Calculated properties

Nb5Zn in Cmmm, No. 65 by r²SCAN => formation energy per atom -0.01 eV atom⁻¹